{"formula": "SnSSe", "sg": "C2/m, no. 12", "case": "+1% uniaxial strain along [010]", "xc": "r2SCAN+rVV10", "remark": "doubtful: the k-points may have missed a band edge, or a crossing of bands", "hole mass (harmonic mean over directions) [m_e]": 0.648}